ordered In0.75Al0.25As (space group P-43m), manganese atom occupying an aluminum lattice site (Mn_{Al}), atomically ordered alloy | DD-RSH-CAM (remark: this charge state isn't settled) | shortest Mn–As bond length, q = -1: 2.57 angstrom | magnitude of the Mn displacement from its lattice site for defect charge -1: 0.00 angstrom